Simulation summary

At the LAK level, Ga5N2PAs2 (Cm, monoclinic) (remark: doubtful: it includes the strain energy of another functional's geometry) shows a formation enthalpy of -0.36 eV/atom.
At the r2SCAN meta-GGA level, manganese iron oxide (MnFeO3) (R3c, rhombohedral) (remark: not the ground state) shows a formation enthalpy of -1.81 eV/atom.
According to GGA-PBE, yttrium tantalum niobium oxide (Y6TaNbO14) (C2/m, monoclinic) has a formation enthalpy of -3.40 eV/atom.
According to PBE+D3(BJ), a two-dimensional structure of Bi3SbTe6 (Cm, monoclinic) (layer number N = 1) has a formation enthalpy of -0.11 eV/atom.
According to GGA-PBE, a two-dimensional structure of zirconium tantalum sulfide (ZrTaS4) (P2/m, monoclinic) (layer number N = 1) (remark: doubtful: it includes the strain energy of another functional's geometry) has a formation enthalpy of -1.28 eV/atom.
According to GGA-PBEsol, hafnium tungsten oxide (HfWO4) (Cmmm, orthorhombic) has a formation enthalpy of -2.57 eV/atom.
At the PBE+D3(BJ) level, ordered InTe0.5Se0.5 (R3m, rhombohedral) shows a formation enthalpy of -0.36 eV/atom.
According to PET-MAD-S 1.6 (machine-learned potential), the Na-Zn-Ga compound NaZn2Ga2 (I4/mmm, tetragonal) has a formation enthalpy of -0.12 eV/atom.